Relaxed structures from a DFT study of these cases:
- tetrakis(dimethylamido)zirconium adsorbed on a full inhibitor layer of aniline (bound by aniline → C6H6N* + ½ H2; 2.7 per nm²) on bare W(110)
- the reaction [C6H5N]H* + Zr(NMe2)4 → [C6H5N]Zr(NMe2)3* + HNMe2 (Zr(NMe2)4 = tetrakis(dimethylamido)zirconium) at a full inhibitor layer of aniline (bound by aniline → C6H6N* + ½ H2; 2.7 per nm²) on bare W(110)
- the reaction Zr(NMe2)4 → C8H23N4Zr* + H* (by C-H scission; Zr(NMe2)4 = tetrakis(dimethylamido)zirconium) at a full inhibitor layer of aniline (bound by aniline → C6H6N* + ½ H2; 2.7 per nm²) on bare W(110)
- the reaction Zr(NMe2)4 → Zr(NMe2)3* + NMe2* (Zr(NMe2)4 = tetrakis(dimethylamido)zirconium) at a full inhibitor layer of aniline (bound by aniline → C6H6N* + ½ H2; 2.7 per nm²) on bare W(110)
- tetrakis(dimethylamido)zirconium adsorbed on a full inhibitor layer of aniline (bound by aniline → C6H6N* + ½ H2; 2.7 per nm²), less one molecule per cell, on bare W(110)
- the reaction Zr(NMe2)4 → C8H23N4Zr* + H* (by C-H scission; Zr(NMe2)4 = tetrakis(dimethylamido)zirconium) at a full inhibitor layer of aniline (bound by aniline → C6H6N* + ½ H2; 2.7 per nm²), less one molecule per cell, on bare W(110)

They can include metastable forms and reference structures, such as a clean host or a free molecule. Learned potentials proposed many of the starting structures, and made any amorphous part.

A slab (C30H41N7W84Zr), relaxed in r2SCAN+rVV10 with the first 42 atoms held:
163
Lattice="12.9382 0 0 -5.9863 11.47 0 0 0 30" pbc="T T F"
W 3.862 0.273 6
W 11.586 0.819 6
W 6.373 1.365 6
W 1.159 1.912 6
W 8.883 2.458 6
W 3.669 3.004 6
W -1.545 3.55 6
W 6.179 4.096 6
W 0.965 4.643 6
W 8.69 5.189 6
W 3.476 5.735 6
W -1.738 6.281 6
W 5.986 6.827 6
W 0.772 7.374 6
W 8.497 7.92 6
W 3.283 8.466 6
W -1.931 9.012 6
W 5.793 9.558 6
W 0.579 10.104 6
W -4.635 10.651 6
W 3.09 11.197 6
W 0 0 8.235
W 7.724 0.546 8.235
W 2.51 1.092 8.235
W 10.235 1.639 8.235
W 5.021 2.185 8.235
W -0.193 2.731 8.235
W 7.531 3.277 8.235
W 2.317 3.823 8.235
W 10.042 4.37 8.235
W 4.828 4.916 8.235
W -0.386 5.462 8.235
W 7.338 6.008 8.235
W 2.124 6.554 8.235
W -3.09 7.101 8.235
W 4.635 7.647 8.235
W -0.579 8.193 8.235
W 7.145 8.739 8.235
W 1.931 9.285 8.235
W -3.283 9.832 8.235
W 4.441 10.378 8.235
W -0.772 10.924 8.235
W -1.55 3.558 10.445
W 0.765 7.401 10.432
W 3.284 8.456 10.447
W 0.591 10.11 10.433
W 3.104 11.174 10.441
W 3.882 0.295 10.463
W 11.589 0.843 10.461
W 6.358 1.352 10.472
W 1.157 1.916 10.528
W 8.887 2.457 10.478
W 3.653 3.005 10.52
W 6.193 4.064 10.453
W 0.969 4.643 10.494
W 8.699 5.194 10.463
W 3.465 5.739 10.489
W -1.753 6.284 10.464
W 5.987 6.819 10.46
W 8.489 7.921 10.479
W -1.934 9.019 10.46
W 5.801 9.557 10.515
W -4.634 10.657 10.495
W 10.264 1.711 12.581
W 7.561 3.308 12.596
W 4.882 4.816 12.648
W -0.389 5.512 12.559
W 7.289 6.038 12.645
W 2.077 6.561 12.647
W -0.608 8.199 12.609
W -3.289 9.783 12.605
W 4.393 10.422 12.599
W 7.813 0.553 12.682
W 2.614 1.044 12.702
W -0.185 2.777 12.684
W 10.024 4.398 12.7
W -3.061 7.129 12.669
W 4.612 7.648 12.712
W 7.075 8.74 12.697
W 1.919 9.265 12.687
W -0.72 10.9 12.659
W 12.782 0.023 12.828
W 5.101 2.127 12.884
W 2.262 3.892 12.857
N 2.623 5.561 14.412
N 9.909 5.759 14.428
N 1.012 3.043 14.456
C 3.999 5.965 14.576
C 0.082 9.542 14.599
C -5.183 10.331 14.578
C -3.814 10.957 14.555
C 6.233 0.565 14.672
C 1.004 1.636 14.673
C 6.349 5.209 14.726
C 2.306 10.604 14.743
C 7.69 0.471 14.829
C 2.27 0.936 14.815
N 5.607 1.847 14.825
C 4.933 4.875 14.797
H 8.984 5.708 14.838
C 6.803 6.581 14.835
C 5.781 7.642 14.843
C 1.522 9.39 14.836
C -0.572 10.839 14.803
H -0.635 4.789 14.875
C 4.375 7.33 14.889
H -0.522 8.677 14.93
H 7.785 9.283 14.897
C -0.249 1.023 15.022
H 7.008 4.443 15.127
H -3.066 10.354 15.079
H 3.336 10.552 15.11
C 6.61 11.089 15.066
H 11.857 1.651 15.323
H 0.691 3.574 15.261
H 2.06 5.629 15.255
H 8.197 1.235 15.409
H 4.597 4.021 15.373
H 3.68 7.994 15.386
H 6.045 8.555 15.362
H -1.479 10.918 15.389
H 2.998 1.311 15.53
C -2.141 6.166 15.451
H 7.661 6.764 15.479
H 1.847 8.582 15.484
H 5.754 10.597 15.51
C -0.872 5.601 15.572
H 2.86 3.564 16.311
H -3.51 7.598 16.289
C -2.535 7.131 16.388
H 8.657 2.937 16.513
C -0.031 5.964 16.62
H 8.599 4.689 16.715
H 0.924 5.465 16.757
Zr 5.69 2.114 16.948
C 8.344 3.732 17.198
H 1.808 2.715 17.45
C 2.745 3.289 17.362
C -1.686 7.506 17.418
N 6.933 3.654 17.505
C -0.426 6.924 17.543
H -0.064 9.941 17.454
H 6.637 5.741 17.649
H 2.251 10.842 17.682
N 3.877 2.526 17.832
H -1.426 11.019 17.791
N 6.449 0.47 17.92
H 2.615 4.214 17.948
H 8.967 3.664 18.102
H -2.009 8.255 18.131
C -0.393 10.786 18.078
H 8.443 1.068 18.164
C 6.498 4.824 18.243
C 7.813 0.185 18.293
H 0.231 7.205 18.357
H 5.44 4.746 18.499
H -0.417 10.443 19.125
C 3.678 2.103 19.208
H 7.069 4.946 19.176
H 2.784 1.471 19.31
H 1.901 11.347 19.347
H 4.539 1.537 19.571
H 3.543 2.969 19.874

A slab (C26H42N7W84Zr), relaxed in r2SCAN+rVV10 with the first 42 atoms held:
160
Lattice="12.9382 0 0 -5.9863 11.47 0 0 0 27.5" pbc="T T F"
W 3.862 0.273 6
W 11.586 0.819 6
W 6.373 1.365 6
W 1.159 1.912 6
W 8.883 2.458 6
W 3.669 3.004 6
W -1.545 3.55 6
W 6.179 4.096 6
W 0.965 4.643 6
W 8.69 5.189 6
W 3.476 5.735 6
W -1.738 6.281 6
W 5.986 6.827 6
W 0.772 7.374 6
W 8.497 7.92 6
W 3.283 8.466 6
W -1.931 9.012 6
W 5.793 9.558 6
W 0.579 10.104 6
W -4.635 10.651 6
W 3.09 11.197 6
W 0 0 8.235
W 7.724 0.546 8.235
W 2.51 1.092 8.235
W 10.235 1.639 8.235
W 5.021 2.185 8.235
W -0.193 2.731 8.235
W 7.531 3.277 8.235
W 2.317 3.823 8.235
W 10.042 4.37 8.235
W 4.828 4.916 8.235
W -0.386 5.462 8.235
W 7.338 6.008 8.235
W 2.124 6.554 8.235
W -3.09 7.101 8.235
W 4.635 7.647 8.235
W -0.579 8.193 8.235
W 7.145 8.739 8.235
W 1.931 9.285 8.235
W -3.283 9.832 8.235
W 4.441 10.378 8.235
W -0.772 10.924 8.235
W 3.871 0.278 10.443
W 0.757 7.402 10.442
W 0.59 10.103 10.432
W 3.115 11.164 10.422
W 11.591 0.839 10.464
W 6.354 1.363 10.465
W 1.151 1.922 10.533
W 8.882 2.452 10.476
W 3.639 3.014 10.485
W -1.555 3.557 10.45
W 6.206 4.081 10.473
W 0.962 4.647 10.499
W 8.689 5.174 10.465
W 3.462 5.742 10.49
W -1.748 6.295 10.465
W 5.999 6.813 10.47
W 8.493 7.915 10.485
W 3.289 8.444 10.451
W -1.925 9.033 10.477
W 5.809 9.55 10.517
W -4.63 10.662 10.501
W 7.848 0.521 12.592
W 10.254 1.691 12.598
W 10.016 4.365 12.61
W 4.854 4.857 12.637
W -0.443 5.529 12.577
W -3.094 7.133 12.623
W -0.617 8.237 12.646
W -3.28 9.828 12.628
W 4.415 10.407 12.585
W 2.634 1.069 12.709
W 5.034 2.153 12.659
W -0.199 2.791 12.701
W 7.521 3.26 12.717
W 7.368 5.996 12.722
W 2.055 6.557 12.668
W 4.636 7.613 12.728
W 7.104 8.734 12.699
W 1.935 9.236 12.671
W -0.684 10.929 12.703
W 12.798 0.026 12.832
W 2.268 3.913 12.872
N 6.277 2.106 14.378
N 2.657 5.572 14.435
N 0.992 3.101 14.47
C 6.619 0.704 14.556
C 4.041 5.969 14.595
C -5.081 10.362 14.613
C -3.732 11.034 14.588
C 1.009 1.693 14.687
C 0.1 9.755 14.709
C 2.471 10.502 14.703
C 8.036 0.434 14.758
C 2.294 1.025 14.824
C 4.966 4.873 14.817
C 6.388 5.196 14.841
C 5.851 7.63 14.848
C 1.529 9.422 14.847
C -0.378 11.141 14.836
C 6.85 6.551 14.91
C 4.432 7.338 14.897
C -0.222 1.036 15.027
H 7.903 9.324 14.954
H -0.575 8.993 15.112
H 3.492 10.317 15.055
H -2.949 10.494 15.124
C 6.689 11.098 15.076
H 6.053 2.593 15.247
H 0.599 3.645 15.235
H 8.644 1.153 15.295
H 11.863 1.628 15.339
H 7.051 4.448 15.263
H 2.119 5.566 15.301
H 6.124 8.553 15.347
H 4.593 4.012 15.366
H 3.749 8.004 15.41
H 2.996 1.434 15.547
H 7.756 6.741 15.479
H 1.787 8.562 15.455
H 5.849 10.585 15.524
H -1.22 11.378 15.479
H -2.867 8.199 15.551
H -1.074 6.533 15.687
H 10.446 3.457 15.765
H 9.27 4.752 15.91
H 8.736 3.07 16.028
C 9.54 3.766 16.317
C -2.848 8.256 16.659
C -1.119 6.612 16.789
H -2.169 9.085 16.925
H -3.853 8.534 16.993
H -0.342 7.331 17.1
H -0.847 5.631 17.2
N -2.434 7.008 17.243
H 5.594 5.966 17.42
N 9.742 3.817 17.75
H 11.175 2.265 17.837
H 6.399 4.443 17.833
H 9.501 1.748 18.091
H 6.706 8.127 18.139
C 6.187 5.453 18.192
C 10.213 2.565 18.286
Zr 9.42 5.717 18.451
N 7.416 6.152 18.472
C 7.189 7.511 18.915
H 5.556 5.369 19.091
H 8.139 8.005 19.174
H 10.353 2.642 19.365
H -0.833 6.152 19.775
H 6.557 7.553 19.815
N -2.809 5.78 20.384
C -1.423 6.057 20.692
H -0.973 5.255 21.296
H 8.278 5.481 21.325
H -1.307 6.995 21.256
C 9.324 5.668 21.581
H 9.665 4.843 22.224
H 9.364 6.587 22.187

A slab (C26H42N7W84Zr), relaxed in r2SCAN+rVV10 with the first 42 atoms held:
160
Lattice="12.9382 0 0 -5.9863 11.47 0 0 0 27.5" pbc="T T F"
W 3.862 0.273 6
W 11.586 0.819 6
W 6.373 1.365 6
W 1.159 1.912 6
W 8.883 2.458 6
W 3.669 3.004 6
W -1.545 3.55 6
W 6.179 4.096 6
W 0.965 4.643 6
W 8.69 5.189 6
W 3.476 5.735 6
W -1.738 6.281 6
W 5.986 6.827 6
W 0.772 7.374 6
W 8.497 7.92 6
W 3.283 8.466 6
W -1.931 9.012 6
W 5.793 9.558 6
W 0.579 10.104 6
W -4.635 10.651 6
W 3.09 11.197 6
W 0 0 8.235
W 7.724 0.546 8.235
W 2.51 1.092 8.235
W 10.235 1.639 8.235
W 5.021 2.185 8.235
W -0.193 2.731 8.235
W 7.531 3.277 8.235
W 2.317 3.823 8.235
W 10.042 4.37 8.235
W 4.828 4.916 8.235
W -0.386 5.462 8.235
W 7.338 6.008 8.235
W 2.124 6.554 8.235
W -3.09 7.101 8.235
W 4.635 7.647 8.235
W -0.579 8.193 8.235
W 7.145 8.739 8.235
W 1.931 9.285 8.235
W -3.283 9.832 8.235
W 4.441 10.378 8.235
W -0.772 10.924 8.235
W 3.87 0.277 10.443
W -1.556 3.558 10.449
W 0.758 7.402 10.443
W 0.591 10.105 10.431
W 3.116 11.164 10.421
W 11.59 0.839 10.464
W 6.354 1.363 10.465
W 1.151 1.921 10.532
W 8.882 2.453 10.478
W 3.638 3.013 10.483
W 6.206 4.081 10.475
W 0.962 4.647 10.497
W 8.689 5.175 10.468
W 3.462 5.742 10.489
W -1.748 6.296 10.465
W 6 6.813 10.47
W 8.493 7.914 10.487
W 3.29 8.445 10.451
W -1.924 9.032 10.477
W 5.81 9.55 10.516
W -4.629 10.662 10.5
W 7.85 0.52 12.595
W 10.254 1.693 12.599
W 10.017 4.365 12.61
W 4.851 4.855 12.633
W -0.441 5.53 12.575
W -3.095 7.133 12.628
W -0.613 8.234 12.646
W -3.276 9.827 12.627
W 4.413 10.408 12.585
W 2.634 1.065 12.711
W 5.03 2.152 12.655
W -0.2 2.794 12.698
W 7.52 3.26 12.719
W 7.366 5.995 12.734
W 2.056 6.557 12.67
W 4.638 7.61 12.727
W 7.104 8.737 12.695
W 1.935 9.236 12.674
W -0.683 10.928 12.703
W 12.797 0.029 12.831
W 2.269 3.91 12.869
N 6.268 2.104 14.369
N 2.654 5.565 14.433
C 6.61 0.702 14.549
N 0.997 3.093 14.464
C 4.037 5.961 14.594
C -5.088 10.36 14.6
C -3.734 11.022 14.589
C 1.013 1.684 14.681
C 0.109 9.752 14.701
C 2.474 10.513 14.694
C 8.029 0.443 14.758
C 2.297 1.013 14.826
C 4.96 4.862 14.817
C 1.539 9.425 14.841
C -0.382 11.134 14.833
C 6.381 5.181 14.865
C 6.844 6.532 14.928
C 4.43 7.328 14.897
C 5.849 7.614 14.854
H 7.89 9.318 14.934
C -0.221 1.033 15.024
H 3.499 10.336 15.043
H -0.564 8.982 15.099
H -2.959 10.472 15.131
C 6.685 11.096 15.072
H 6.053 2.592 15.239
H 0.617 3.635 15.238
H 8.621 1.168 15.308
H 11.871 1.632 15.341
H 4.576 3.996 15.348
H 7.04 4.434 15.296
H 2.115 5.561 15.297
H 6.125 8.54 15.345
H -3.217 7.841 15.443
H 3.747 7.998 15.404
H 7.748 6.719 15.5
H 1.8 8.573 15.46
H 5.846 10.582 15.522
H -1.223 11.364 15.48
H 2.996 1.422 15.551
H -1.903 4.125 15.639
H 9.342 4.475 15.957
H 9.915 2.81 16.051
H -2.071 6.677 16.108
C 10.189 3.851 16.294
C -2.692 7.536 16.373
H -2.02 8.371 16.636
H 7.856 8.707 17.11
H 6.132 3.108 17.215
H 5.415 5.445 17.481
N -3.593 7.226 17.454
H -0.433 3.499 17.62
N 10.468 4.044 17.699
H 7.7 2.602 17.878
C -4.362 8.375 17.875
H 11.4 2.177 18.017
C 6.824 3.228 18.067
H -3.712 9.235 18.101
C -1.362 3.254 18.163
N 7.203 4.607 18.252
Zr 9.105 5.398 18.403
C 6.049 5.473 18.38
H 6.356 6.514 18.522
H 8.008 8.153 18.785
H 6.3 2.822 18.947
H -1.188 3.43 19.225
H 5.423 5.192 19.241
H -2.032 7.156 20.01
N 9.415 5.729 20.41
C -2.547 6.701 20.861
H 7.952 4.426 21.154
H -3.018 7.512 21.437
C 8.694 5.141 21.517
H -1.785 6.242 21.508
H 8.167 5.904 22.111
H 9.37 4.609 22.204

A slab (C26H42N7W84Zr), relaxed in r2SCAN+rVV10 with the first 42 atoms held:
160
Lattice="12.9382 0 0 -5.9863 11.47 0 0 0 27.5" pbc="T T F"
W 3.862 0.273 6
W 11.586 0.819 6
W 6.373 1.365 6
W 1.159 1.912 6
W 8.883 2.458 6
W 3.669 3.004 6
W -1.545 3.55 6
W 6.179 4.096 6
W 0.965 4.643 6
W 8.69 5.189 6
W 3.476 5.735 6
W -1.738 6.281 6
W 5.986 6.827 6
W 0.772 7.374 6
W 8.497 7.92 6
W 3.283 8.466 6
W -1.931 9.012 6
W 5.793 9.558 6
W 0.579 10.104 6
W -4.635 10.651 6
W 3.09 11.197 6
W 0 0 8.235
W 7.724 0.546 8.235
W 2.51 1.092 8.235
W 10.235 1.639 8.235
W 5.021 2.185 8.235
W -0.193 2.731 8.235
W 7.531 3.277 8.235
W 2.317 3.823 8.235
W 10.042 4.37 8.235
W 4.828 4.916 8.235
W -0.386 5.462 8.235
W 7.338 6.008 8.235
W 2.124 6.554 8.235
W -3.09 7.101 8.235
W 4.635 7.647 8.235
W -0.579 8.193 8.235
W 7.145 8.739 8.235
W 1.931 9.285 8.235
W -3.283 9.832 8.235
W 4.441 10.378 8.235
W -0.772 10.924 8.235
W 3.874 0.279 10.44
W 0.588 10.103 10.431
W 3.116 11.164 10.416
W 11.591 0.834 10.454
W 6.359 1.367 10.464
W 1.155 1.919 10.524
W 8.889 2.465 10.482
W 3.647 3.013 10.484
W -1.548 3.567 10.47
W 6.201 4.085 10.463
W 0.965 4.649 10.509
W 8.688 5.178 10.468
W 3.457 5.742 10.493
W -1.757 6.286 10.471
W 5.994 6.813 10.466
W 0.749 7.39 10.45
W 8.486 7.918 10.477
W 3.284 8.442 10.451
W -1.925 9.033 10.47
W 5.808 9.545 10.515
W -4.629 10.658 10.501
W 7.84 0.508 12.569
W 10.27 1.665 12.6
W 4.861 4.856 12.633
W -0.466 5.554 12.648
W -3.116 7.16 12.603
W -0.603 8.249 12.634
W -3.282 9.849 12.623
W 4.406 10.407 12.584
W 2.64 1.072 12.706
W 5.049 2.153 12.66
W -0.154 2.73 12.656
W 7.538 3.268 12.737
W 10.046 4.368 12.718
W 7.349 6.005 12.704
W 2.047 6.551 12.682
W 4.631 7.612 12.725
W 7.09 8.733 12.699
W 1.931 9.233 12.672
W -0.686 10.932 12.71
W 12.795 0 12.828
W 2.274 3.906 12.857
H 9.184 3.098 13.829
N 6.294 2.14 14.378
N 0.999 3.094 14.444
N 2.676 5.558 14.429
C 6.646 0.744 14.555
H -0.681 5.29 14.61
C 4.054 5.967 14.589
C -5.06 10.358 14.624
C -3.711 11.031 14.593
C 8.065 0.479 14.724
C 1.029 1.691 14.671
C -1.783 4.855 14.666
H -3.368 7.168 14.7
C 0.124 9.802 14.744
C 2.497 10.543 14.658
C 2.311 1.025 14.826
C 4.99 4.878 14.817
C 5.838 7.65 14.842
C 1.554 9.462 14.844
C -0.347 11.186 14.848
C 6.407 5.221 14.869
C 6.844 6.579 14.914
C 4.423 7.34 14.892
C -0.205 1.035 15.009
H -1.59 3.835 15.039
H 7.918 9.321 14.97
H 3.527 10.36 14.998
H -2.926 10.49 15.131
C 6.709 11.098 15.079
H 8.687 1.213 15.23
H 6.06 2.621 15.247
H 0.601 3.641 15.206
H -0.541 9.061 15.189
H 11.878 1.628 15.314
H 7.089 4.482 15.28
H 2.144 5.521 15.296
H -1.695 7.49 15.276
H 6.101 8.576 15.34
H 4.614 4.017 15.364
H 3.73 7.996 15.404
H 3.013 1.443 15.543
H 7.753 6.789 15.461
C -2.624 6.966 15.534
H 1.822 8.62 15.475
H 5.869 10.589 15.531
H -1.195 11.435 15.48
N -2.416 5.58 15.744
H -3.072 7.442 16.413
H 0.392 5.598 16.771
H 9.942 0.665 16.959
H 7.65 1.703 17.105
H 1.35 4.224 17.384
N 9.495 2.667 17.52
Zr 10.387 4.559 17.547
H 7.74 5.635 17.504
H 11.312 1.604 17.572
H 7.518 3.387 17.627
C 10.238 1.434 17.69
C 0.609 4.994 17.658
C 8.082 2.461 17.774
N -0.608 4.413 18.17
H 7.86 7.194 18.312
H 1.091 5.65 18.398
C 8.013 6.113 18.454
H 10.079 0.995 18.69
H 7.896 2.122 18.806
N 9.381 5.81 18.819
H 0.267 2.759 19.174
H 7.292 5.772 19.212
C -0.397 3.616 19.361
H -1.349 3.211 19.729
H -3.218 7.572 19.934
C -3.148 6.478 20.032
H 0.043 4.208 20.177
H -2.113 6.23 20.273
H 9.162 6.189 20.888

A slab (C26H42N7W84Zr), relaxed in r2SCAN+rVV10 with the first 42 atoms held:
160
Lattice="12.9382 0 0 -5.9863 11.47 0 0 0 27.5" pbc="T T F"
W 3.862 0.273 6
W 11.586 0.819 6
W 6.373 1.365 6
W 1.159 1.912 6
W 8.883 2.458 6
W 3.669 3.004 6
W -1.545 3.55 6
W 6.179 4.096 6
W 0.965 4.643 6
W 8.69 5.189 6
W 3.476 5.735 6
W -1.738 6.281 6
W 5.986 6.827 6
W 0.772 7.374 6
W 8.497 7.92 6
W 3.283 8.466 6
W -1.931 9.012 6
W 5.793 9.558 6
W 0.579 10.104 6
W -4.635 10.651 6
W 3.09 11.197 6
W 0 0 8.235
W 7.724 0.546 8.235
W 2.51 1.092 8.235
W 10.235 1.639 8.235
W 5.021 2.185 8.235
W -0.193 2.731 8.235
W 7.531 3.277 8.235
W 2.317 3.823 8.235
W 10.042 4.37 8.235
W 4.828 4.916 8.235
W -0.386 5.462 8.235
W 7.338 6.008 8.235
W 2.124 6.554 8.235
W -3.09 7.101 8.235
W 4.635 7.647 8.235
W -0.579 8.193 8.235
W 7.145 8.739 8.235
W 1.931 9.285 8.235
W -3.283 9.832 8.235
W 4.441 10.378 8.235
W -0.772 10.924 8.235
W 3.874 0.279 10.44
W 0.749 7.39 10.446
W 3.285 8.444 10.449
W 0.587 10.104 10.43
W 3.116 11.165 10.417
W 11.59 0.835 10.455
W 6.359 1.367 10.467
W 1.155 1.919 10.526
W 8.89 2.466 10.485
W 3.647 3.013 10.486
W -1.547 3.567 10.47
W 6.202 4.085 10.464
W 0.966 4.647 10.506
W 8.688 5.177 10.472
W 3.458 5.741 10.492
W -1.76 6.287 10.467
W 5.994 6.813 10.468
W 8.485 7.917 10.479
W -1.925 9.033 10.469
W 5.808 9.545 10.515
W -4.629 10.658 10.499
W 7.841 0.507 12.574
W 10.27 1.669 12.601
W 4.862 4.855 12.636
W -0.458 5.556 12.634
W -3.117 7.16 12.607
W -0.601 8.251 12.631
W -3.283 9.851 12.619
W 4.403 10.408 12.585
W 2.641 1.071 12.708
W 5.049 2.151 12.661
W -0.158 2.732 12.662
W 7.539 3.267 12.741
W 10.05 4.37 12.729
W 7.343 6.009 12.713
W 2.05 6.554 12.671
W 4.628 7.612 12.724
W 7.088 8.737 12.696
W 1.93 9.233 12.665
W -0.688 10.928 12.713
W 12.793 0.005 12.83
W 2.267 3.904 12.864
H 9.179 3.111 13.845
N 6.293 2.139 14.382
N 2.646 5.564 14.423
N 0.991 3.091 14.454
H -0.616 5.286 14.549
C 6.643 0.742 14.561
C 4.024 5.969 14.589
C -5.064 10.352 14.615
C 2.49 10.532 14.646
C -3.714 11.026 14.59
C 8.062 0.469 14.727
C 1.021 1.685 14.663
C -1.744 4.896 14.651
H -3.483 7.05 14.671
C 2.305 1.019 14.824
C 4.951 4.873 14.818
C 5.821 7.637 14.849
C 1.544 9.453 14.836
C 0.113 9.802 14.752
C 6.368 5.206 14.862
C 6.821 6.56 14.921
C 4.405 7.338 14.894
C -0.352 11.187 14.854
C -0.211 1.025 15.011
H -1.561 3.88 15.042
H 7.914 9.314 14.957
H 3.521 10.346 14.984
H -1.81 7.611 15.082
H -2.93 10.485 15.131
C 6.707 11.089 15.079
H 8.688 1.183 15.249
H 6.039 2.616 15.248
H 0.605 3.617 15.244
H -0.55 9.067 15.21
H 11.879 1.618 15.336
H 7.041 4.465 15.278
H 2.1 5.552 15.279
H 6.091 8.561 15.346
H 4.572 4.015 15.367
C -2.657 7.013 15.447
H 3.713 8.004 15.395
H 3.001 1.438 15.547
H 7.708 6.747 15.514
H 1.812 8.611 15.468
H 5.869 10.575 15.53
H -1.203 11.439 15.48
N -2.302 5.67 15.734
H -3.091 7.512 16.32
H 8.431 3.227 16.428
H 2.128 4.474 17.072
H 1.088 5.894 17.3
H 8.497 1.76 17.419
H 1.213 2.24 17.365
C 8.521 2.858 17.453
Zr -1.843 4.788 17.547
N 0.123 4.044 17.599
C 1.298 4.885 17.673
H -0.604 7.379 17.768
H -0.44 2.046 17.954
C 0.442 2.69 18.01
H 7.635 3.185 18.018
N 9.744 3.345 18.045
H -1.82 8.408 18.523
H 1.679 4.987 18.702
C -1.22 7.496 18.668
N -2.058 6.334 18.879
H 0.826 2.652 19.042
H 10.161 1.685 19.302
C 10.01 2.774 19.35
H -0.538 7.679 19.512
H 10.922 3.206 19.786
H -3.597 7.361 19.898
C -2.934 6.491 20.017
H 9.192 2.967 20.059
H 9.375 5.607 20.138
H -2.37 6.639 20.95
